Simulation summary

r²SCAN+rVV10 gives Bi2Pd2Rb [I4/mmm] an energy of formation of -0.32 eV per atom.